Computed values

At the LDA on r2SCAN+rVV10 geometries level, a slab model of the monoclinic HfO₂ (001) surface (P21/c, free-standing, 6 cation layers) (2×1 supercell, non-passivated, 2 Dy_Hf and 1 V_O in each 53 Å² cell, dopants placed in the outermost cation layer) (remark: the same calculation in r2SCAN+rVV10 missed its lab check) shows an energy change on moving Dy from the film's middle to the site, negative if favorable of -1.254 eV per Dy.
According to one-shot HSE06 on r2SCAN+rVV10 orbitals and geometries, a slab model of the monoclinic ZrO₂ (001) surface (P21/c, free-standing, 6 cation layers) (2×1 supercell, non-passivated, 2 Dy_Zr and 1 V_O in each 54 Å² cell, dopants placed in the outermost cation layer) (remark: the same calculation in r2SCAN+rVV10 missed its lab check; includes the doped film's leaving its phase with the dopants in the middle) has an energy change on moving Dy from the film's middle to the site, negative if favorable of -0.184 eV per Dy.